Calculated properties

With ωB97X-D3(BJ), we obtain for gaseous AlBr2I⁺ (doublet, cation of: dibromoiodoaluminium) a shortest Al-Br distance (center to ligand) of 2.160 Å, a longest Al-Br distance (center to ligand) of 2.231 Å, a Al-I distance of 2.502 Å, a Br-Al-Br angle of 142 degrees, a smallest Br-Al-I angle of 85 degrees and a largest Br-Al-I angle of 133 degrees.
Calculations on gaseous AlBr3(OMe2)⁻ (doublet, in loosely held pieces, anion of: tribromo(dimethyl ether)aluminium) with ωB97X-D3(BJ) yield a shortest Al-Br distance of 2.349 Å and a Al-O distance of 5.074 Å.